We ran HISS on Te at the S position (site 2 of 2) in a sheet of ZrS2I2 (sublattice concentration 1/12) and found that its ionization potential (IP) is 6.8 eV.
We ran hybrid DFT (HSE06) on MnB2GeO6 in R-3 and found that its theoretical widest DOS gap near the Fermi level EF is 4.888 eV, its theoretical E_LUMO − E_HOMO is 4.888 eV and its maximum spin magnetic moment on a single atom is 4.626 Bohr magnetons.
When a neutral Pt-on-Cu antisite defect (site 1 of 3) in PtPd4Cu3 in Pmma, orthorhombic (calculated in a cell of 32 atoms) is calculated with DFT (r2SCAN), the average DOS within approximately ±0.4 eV of the Fermi level is 0.898 states/eV per atom.
We ran PBE0 on a neutral Se vacancy in MgAg2TiSe4 in I-4, tetragonal (calculated in a cell of 32 atoms) and found that its theoretical widest DOS gap near the Fermi level EF is 2.749 eV and its theoretical E_LUMO − E_HOMO is 2.749 eV.